Computed values

TiNiGa [P-6m2]
functional: r2SCAN meta-GGA
bare intraband plasma frequency ħω_p: 4.01 eV
smallest eigenvalue of the unscreened plasma frequency tensor: 3.55 eV
energy of the lowest-lying plasmon: 14.97 eV
percentage of solar radiation absorbed by an opaque slab: 46 %
visible transmittance T<sub>vis</sub> at a film thickness of 10 nm: 21 %
hyperbolic bandwidth: 0.00 eV

MgNi<sub>3</sub>Ga<sub>2</sub> [P6/mmm]
functional: r2SCAN meta-GGA
bare intraband plasma frequency ħω_p: 5.28 eV
smallest eigenvalue of the unscreened plasma frequency tensor: 3.20 eV
energy of the lowest-lying plasmon: 14.90 eV
Q<sub>LSP</sub> (−ε′/ε″) at 633 nm: 0.60
percentage of solar radiation absorbed by an opaque slab: 35 %
visible transmittance T<sub>vis</sub> at a film thickness of 10 nm: 37 %

MgNiIr4Ga2 [P4/mmm]
functional: r2SCAN meta-GGA
bare intraband plasma frequency ħω_p: 4.73 eV
smallest eigenvalue of the unscreened plasma frequency tensor: 4.41 eV
energy of the lowest-lying plasmon: 20.37 eV
percentage of solar radiation absorbed by an opaque slab: 44 %
visible transmittance T<sub>vis</sub> at a film thickness of 10 nm: 20 %
hyperbolic bandwidth: 0.00 eV

Ca<sub>4</sub>GaSn [C2/c]
functional: r2SCAN meta-GGA
bare intraband plasma frequency ħω_p: 2.24 eV
smallest eigenvalue of the unscreened plasma frequency tensor: 0.92 eV
energy of the lowest-lying plasmon: 11.05 eV
percentage of solar radiation absorbed by an opaque slab: 50 %
visible transmittance T<sub>vis</sub> at a film thickness of 10 nm: 32 %
hyperbolic bandwidth: 0.16 eV

Ag<sub>2</sub>InGa<sub>3</sub> [R-3m]
functional: r2SCAN meta-GGA
bare intraband plasma frequency ħω_p: 6.96 eV
smallest eigenvalue of the unscreened plasma frequency tensor: 6.28 eV
energy of the lowest-lying plasmon: 11.62 eV
Q<sub>LSP</sub> (−ε′/ε″) at 633 nm: 1.5
percentage of solar radiation absorbed by an opaque slab: 16 %
visible transmittance T<sub>vis</sub> at a film thickness of 10 nm: 14 %

La2Ir3Si [R-3m]
functional: r2SCAN meta-GGA
bare intraband plasma frequency ħω_p: 4.54 eV
smallest eigenvalue of the unscreened plasma frequency tensor: 4.15 eV
energy of the lowest-lying plasmon: 14.46 eV
Q<sub>LSP</sub> (−ε′/ε″) at 633 nm: 0.03
percentage of solar radiation absorbed by an opaque slab: 41 %
visible transmittance T<sub>vis</sub> at a film thickness of 10 nm: 22 %

SrMg6Ag2 [P4/mmm]
functional: r2SCAN meta-GGA
bare intraband plasma frequency ħω_p: 6.29 eV
smallest eigenvalue of the unscreened plasma frequency tensor: 5.13 eV
energy of the lowest-lying plasmon: 9.79 eV
Q<sub>LSP</sub> (−ε′/ε″) at 633 nm: 1.6
percentage of solar radiation absorbed by an opaque slab: 15 %
visible transmittance T<sub>vis</sub> at a film thickness of 10 nm: 28 %

La<sub>3</sub>Ni<sub>2</sub>Si<sub>4</sub> [C2/m]
functional: r2SCAN meta-GGA
bare intraband plasma frequency ħω_p: 3.17 eV
smallest eigenvalue of the unscreened plasma frequency tensor: 2.15 eV
energy of the lowest-lying plasmon: 14.17 eV
percentage of solar radiation absorbed by an opaque slab: 46 %
visible transmittance T<sub>vis</sub> at a film thickness of 10 nm: 29 %
hyperbolic bandwidth: 0.00 eV

Hf<sub>3</sub>TiZn<sub>2</sub> [P4mm]
functional: r2SCAN meta-GGA
bare intraband plasma frequency ħω_p: 3.88 eV
smallest eigenvalue of the unscreened plasma frequency tensor: 2.82 eV
energy of the lowest-lying plasmon: 8.04 eV
percentage of solar radiation absorbed by an opaque slab: 46 %
visible transmittance T<sub>vis</sub> at a film thickness of 10 nm: 20 %
hyperbolic bandwidth: 0.00 eV

ScNi<sub>2</sub>Rh [P4/mmm]
functional: r2SCAN meta-GGA
bare intraband plasma frequency ħω_p: 4.67 eV
energy of the lowest-lying plasmon: 11.44 eV
percentage of solar radiation absorbed by an opaque slab: 41 %
visible transmittance T<sub>vis</sub> at a film thickness of 10 nm: 17 %
hyperbolic bandwidth: 0.00 eV
⟨ε<sub>2</sub>^inter⟩ (800–2500 nm): 33

Sr<sub>5</sub>Au<sub>2</sub>N<sub>2</sub> [C2/m]
functional: r2SCAN+rVV10
bare intraband plasma frequency ħω_p: 1.78 eV
smallest eigenvalue of the unscreened plasma frequency tensor: 1.50 eV
energy of the lowest-lying plasmon: 9.58 eV
percentage of solar radiation absorbed by an opaque slab: 63 %
visible transmittance T<sub>vis</sub> at a film thickness of 10 nm: 47 %
hyperbolic bandwidth: 0.00 eV

Sr<sub>2</sub>Pd<sub>3</sub>PtSn<sub>4</sub> [P-4m2]
functional: r2SCAN meta-GGA
bare intraband plasma frequency ħω_p: 4.93 eV
smallest eigenvalue of the unscreened plasma frequency tensor: 3.12 eV
energy of the lowest-lying plasmon: 11.96 eV
Q<sub>LSP</sub> (−ε′/ε″) at 633 nm: 1.1
percentage of solar radiation absorbed by an opaque slab: 33 %
visible transmittance T<sub>vis</sub> at a film thickness of 10 nm: 45 %

Mg<sub>5</sub>Rh<sub>2</sub> [R-3m]
functional: r2SCAN meta-GGA
bare intraband plasma frequency ħω_p: 4.86 eV
smallest eigenvalue of the unscreened plasma frequency tensor: 4.28 eV
energy of the lowest-lying plasmon: 13.12 eV
Q<sub>LSP</sub> (−ε′/ε″) at 633 nm: 0.44
percentage of solar radiation absorbed by an opaque slab: 39 %
visible transmittance T<sub>vis</sub> at a film thickness of 10 nm: 33 %

Pd<sub>2</sub>Pt<sub>2</sub>Cu [Immm]
functional: r2SCAN meta-GGA
bare intraband plasma frequency ħω_p: 4.96 eV
smallest eigenvalue of the unscreened plasma frequency tensor: 3.63 eV
Q<sub>LSP</sub> (−ε′/ε″) at 633 nm: 0.87
percentage of solar radiation absorbed by an opaque slab: 25 %
visible transmittance T<sub>vis</sub> at a film thickness of 10 nm: 20 %
hyperbolic bandwidth: 0.00 eV

CoPdCu [P4/nmm]
functional: r2SCAN meta-GGA
bare intraband plasma frequency ħω_p: 5.69 eV
Q<sub>LSP</sub> (−ε′/ε″) at 633 nm: 0.77
percentage of solar radiation absorbed by an opaque slab: 30 %
visible transmittance T<sub>vis</sub> at a film thickness of 10 nm: 26 %
hyperbolic bandwidth: 0.00 eV
⟨ε<sub>2</sub>^inter⟩ (800–2500 nm): 43

Cs<sub>3</sub>Tl<sub>2</sub>I<sub>2</sub>Br<sub>5</sub> [I4/mmm]
functional: r2SCAN+rVV10
bare intraband plasma frequency ħω_p: 2.04 eV
smallest eigenvalue of the unscreened plasma frequency tensor: 0.07 eV
energy of the lowest-lying plasmon: 1.20 eV
onset of interband transitions: 1.94 eV
width of the transparency window above the plasmon: 0.73 eV
percentage of solar radiation absorbed by an opaque slab: 77 %

TiMnPd<sub>2</sub> [I4/mmm]
functional: r2SCAN meta-GGA
bare intraband plasma frequency ħω_p: 2.09 eV
smallest eigenvalue of the unscreened plasma frequency tensor: 1.89 eV
energy of the lowest-lying plasmon: 9.92 eV
percentage of solar radiation absorbed by an opaque slab: 43 %
visible transmittance T<sub>vis</sub> at a film thickness of 10 nm: 20 %
hyperbolic bandwidth: 0.00 eV

MgHfPdCu [F-43m]
functional: r2SCAN meta-GGA
bare intraband plasma frequency ħω_p: 5.44 eV
energy of the lowest-lying plasmon: 13.14 eV
Q<sub>LSP</sub> (−ε′/ε″) at 633 nm: 0.57
percentage of solar radiation absorbed by an opaque slab: 37 %
visible transmittance T<sub>vis</sub> at a film thickness of 10 nm: 48 %
⟨ε<sub>2</sub>^inter⟩ (800–2500 nm): 30

MgHf<sub>4</sub>Ru<sub>5</sub> [P4/mmm]
functional: r2SCAN meta-GGA
bare intraband plasma frequency ħω_p: 4.84 eV
energy of the lowest-lying plasmon: 12.92 eV
percentage of solar radiation absorbed by an opaque slab: 48 %
visible transmittance T<sub>vis</sub> at a film thickness of 10 nm: 26 %
hyperbolic bandwidth: 0.00 eV
⟨ε<sub>2</sub>^inter⟩ (800–2500 nm): 15

C12H2AgCl2N4 [P2/c]
functional: r2SCAN+rVV10
bare intraband plasma frequency ħω_p: 0.83 eV
smallest eigenvalue of the unscreened plasma frequency tensor: 0.29 eV
energy of the lowest-lying plasmon: 0.73 eV
onset of interband transitions: 1.39 eV
width of the transparency window above the plasmon: 0.66 eV
percentage of solar radiation absorbed by an opaque slab: 78 %

LaHfIr<sub>2</sub>Zn [I-4m2]
functional: r2SCAN meta-GGA
bare intraband plasma frequency ħω_p: 3.64 eV
energy of the lowest-lying plasmon: 14.32 eV
percentage of solar radiation absorbed by an opaque slab: 44 %
visible transmittance T<sub>vis</sub> at a film thickness of 10 nm: 20 %
hyperbolic bandwidth: 0.00 eV
⟨ε<sub>2</sub>^inter⟩ (800–2500 nm): 38

ZrRhPtIn [F-43m]
functional: r2SCAN meta-GGA
bare intraband plasma frequency ħω_p: 4.75 eV
energy of the lowest-lying plasmon: 12.93 eV
percentage of solar radiation absorbed by an opaque slab: 46 %
visible transmittance T<sub>vis</sub> at a film thickness of 10 nm: 33 %
⟨ε<sub>2</sub>^inter⟩ (800–2500 nm): 30

BaCaNi [P21/m]
functional: r2SCAN+rVV10
bare intraband plasma frequency ħω_p: 1.96 eV
smallest eigenvalue of the unscreened plasma frequency tensor: 1.88 eV
energy of the lowest-lying plasmon: 6.00 eV
Q<sub>LSP</sub> (−ε′/ε″) at 633 nm: 0.36
percentage of solar radiation absorbed by an opaque slab: 45 %
visible transmittance T<sub>vis</sub> at a film thickness of 10 nm: 40 %

Sc<sub>3</sub>Ir<sub>4</sub>Al<sub>8</sub> [Fm-3m]
functional: r2SCAN meta-GGA
bare intraband plasma frequency ħω_p: 2.22 eV
energy of the lowest-lying plasmon: 18.38 eV
percentage of solar radiation absorbed by an opaque slab: 48 %
visible transmittance T<sub>vis</sub> at a film thickness of 10 nm: 33 %
⟨ε<sub>2</sub>^inter⟩ (800–2500 nm): 33

Pd<sub>5</sub>SbTe [P4/mmm]
functional: r2SCAN meta-GGA
bare intraband plasma frequency ħω_p: 5.38 eV
smallest eigenvalue of the unscreened plasma frequency tensor: 4.89 eV
energy of the lowest-lying plasmon: 14.96 eV
Q<sub>LSP</sub> (−ε′/ε″) at 633 nm: 0.52
percentage of solar radiation absorbed by an opaque slab: 39 %
visible transmittance T<sub>vis</sub> at a film thickness of 10 nm: 42 %

Pt<sub>5</sub>InTe [P4/mmm]
functional: r2SCAN meta-GGA
bare intraband plasma frequency ħω_p: 5.10 eV
smallest eigenvalue of the unscreened plasma frequency tensor: 4.72 eV
energy of the lowest-lying plasmon: 22.82 eV
Q<sub>LSP</sub> (−ε′/ε″) at 633 nm: 0.30
percentage of solar radiation absorbed by an opaque slab: 36 %
visible transmittance T<sub>vis</sub> at a film thickness of 10 nm: 18 %

MgMo2Si2 [P4/mbm]
functional: r2SCAN meta-GGA
bare intraband plasma frequency ħω_p: 1.61 eV
smallest eigenvalue of the unscreened plasma frequency tensor: 1.17 eV
energy of the lowest-lying plasmon: 20.72 eV
percentage of solar radiation absorbed by an opaque slab: 52 %
visible transmittance T<sub>vis</sub> at a film thickness of 10 nm: 20 %
hyperbolic bandwidth: 0.00 eV

Ho2Pd2In [P4/mbm]
functional: r2SCAN meta-GGA
bare intraband plasma frequency ħω_p: 3.82 eV
smallest eigenvalue of the unscreened plasma frequency tensor: 3.43 eV
energy of the lowest-lying plasmon: 12.89 eV
Q<sub>LSP</sub> (−ε′/ε″) at 633 nm: 0.17
percentage of solar radiation absorbed by an opaque slab: 40 %
visible transmittance T<sub>vis</sub> at a film thickness of 10 nm: 32 %

Pd<sub>2</sub>Cu<sub>6</sub>Ge [C2/m]
functional: r2SCAN meta-GGA
bare intraband plasma frequency ħω_p: 5.57 eV
smallest eigenvalue of the unscreened plasma frequency tensor: 4.97 eV
Q<sub>LSP</sub> (−ε′/ε″) at 633 nm: 0.60
percentage of solar radiation absorbed by an opaque slab: 32 %
visible transmittance T<sub>vis</sub> at a film thickness of 10 nm: 27 %
hyperbolic bandwidth: 0.00 eV

BaPtZn<sub>2</sub>P [I4mm]
functional: r2SCAN meta-GGA
bare intraband plasma frequency ħω_p: 4.71 eV
smallest eigenvalue of the unscreened plasma frequency tensor: 4.53 eV
energy of the lowest-lying plasmon: 11.67 eV
percentage of solar radiation absorbed by an opaque slab: 52 %
visible transmittance T<sub>vis</sub> at a film thickness of 10 nm: 34 %
hyperbolic bandwidth: 0.00 eV

NbNi<sub>2</sub>Se<sub>3</sub> [P2<sub>1</sub>/m]
functional: r2SCAN+rVV10
bare intraband plasma frequency ħω_p: 1.83 eV
smallest eigenvalue of the unscreened plasma frequency tensor: 0.94 eV
energy of the lowest-lying plasmon: 20.03 eV
percentage of solar radiation absorbed by an opaque slab: 60 %
visible transmittance T<sub>vis</sub> at a film thickness of 10 nm: 31 %
hyperbolic bandwidth: 0.00 eV

FeNiP [P4/nmm]
functional: r2SCAN meta-GGA
bare intraband plasma frequency ħω_p: 1.89 eV
smallest eigenvalue of the unscreened plasma frequency tensor: 1.83 eV
energy of the lowest-lying plasmon: 20.74 eV
Q<sub>LSP</sub> (−ε′/ε″) at 633 nm: 0.06
percentage of solar radiation absorbed by an opaque slab: 43 %
visible transmittance T<sub>vis</sub> at a film thickness of 10 nm: 23 %